{"formula": "HgAs2", "sg": "P-3m1, no. 164", "xc": "HSE", "remark": "doubtful: it includes the strain energy of another functional's geometry", "formation energy [eV per atom]": 0.08}